Calculated properties

Crystal	Space group	System	Functional	Remark	Result
VTiSiGe	Pm	-	PET-MAD-S 1.6 (machine-learned potential)	-	isotropic shear modulus μ (Hill approximation) 48.60 GPa; E_Hill 129.9 GPa; Poisson's ratio (Voigt–Reuss–Hill average) 0.337; speed of sound (longitudinal, polycrystalline) 5.854 km s⁻¹; polycrystalline transverse sound velocity 2.906 km s⁻¹; elastic-constant Debye temperature TD 399.1 K
Sn3GeSi6	R3m	-	HSE06	-	calculated electronic band gap 0.3 eV
Hg3Zn3S3TeSe2	P31m	-	PBEsol	doubtful: the gap is so narrow that the bands may be inverted	effective mass of electrons 0.03 mₑ
In4PAs2Sb	Amm2	-0.8% strain applied along the [010] axis	PBE	-	strain energy per atom 0.412 meV per atom; uniaxial tensile stress (negative in compression) -0.536 GPa